Computed values

1. alpha-Co2Si, Au_Si, 1 in 8: r2SCAN meta-GGA density of states within about 0.4 eV of the Fermi level 0.731 states/eV per atom, spin polarisation near the Fermi level -46.84 %, net spin moment of the cell 16.09 μB, largest spin moment on one atom 1.654 μB
2. triclinic Ga5In2GeP2Sb6 (P1), far pair: r2SCAN meta-GGA density of states within about 0.4 eV of the Fermi level 0.142 states/eV per atom, interaction energy of the pair (negative for attraction) -0.127 eV
3. tetragonal Al5NiIrRu3 (P4mm): optB88-vdW density of states within about 0.4 eV of the Fermi level 0.493 states/eV per atom
4. triclinic Mo3ZrS7Cl (P1), middle pair: r²SCAN-L density of states within about 0.4 eV of the Fermi level 0.183 states/eV per atom
5. tetragonal ordered W0.5Mo0.5Ni (P4/mmm), Fe_W, 1 in 8: DFT (PBEsol) density of states within about 0.4 eV of the Fermi level 0.974 states/eV per atom, spin polarisation near the Fermi level -2.37 %, largest spin moment on one atom 2.208 μB
6. tetragonal Nb3Zr3C2N4 (P4mm), neutral v_Zr (site 3 of 3), 48-atom cell: DFT (PBEsol) density of states within about 0.4 eV of the Fermi level 0.324 states/eV per atom
7. orthorhombic Sn3InAg4Ba2 (C222): r²SCAN+SOC density of states within about 0.4 eV of the Fermi level 0.482 states/eV per atom
8. B2 GaCo, Hg_Ga, 1 in 16: HSE06 hybrid DFT density of states within about 0.4 eV of the Fermi level 0.284 states/eV per atom
9. monoclinic Cu3AsS3Se (Cm), Ag_Cu (site 1 of 2), 1 in 12: DFT-LDA density of states within about 0.4 eV of the Fermi level 0.300 states/eV per atom
10. tetragonal Ir2TaTi (P4/mmm), Mo_Ta, 1 in 8: DFT (PBEsol) density of states within about 0.4 eV of the Fermi level 0.705 states/eV per atom
11. triclinic V7Nb7Ta7C12P2 (P1), close pair: DFT-LDA density of states within about 0.4 eV of the Fermi level 0.482 states/eV per atom
12. CdPd3O4 (Pm-3n), neutral Cd vacancy, 32-atom cell: HSE06 hybrid DFT density of states within about 0.4 eV of the Fermi level 0.205 states/eV per atom
13. monoclinic Bi2SnLa (C2/m): DFT-LDA density of states within about 0.4 eV of the Fermi level 0.579 states/eV per atom
14. hexagonal Al2GaC (P63/mmc), Si_Ga, 25% Si: r2SCAN meta-GGA density of states within about 0.4 eV of the Fermi level 0.191 states/eV per atom
15. orthorhombic AlPt3Mg2 (Cmmm): r2SCAN meta-GGA density of states within about 0.4 eV of the Fermi level 0.226 states/eV per atom
16. Ti4VCrN6 (C2/m): DFT (PBEsol) (remark: doubtful) density of states within about 0.4 eV of the Fermi level 0.510 states/eV per atom, spin polarisation near the Fermi level -0.91 %, largest spin moment on one atom 1.792 μB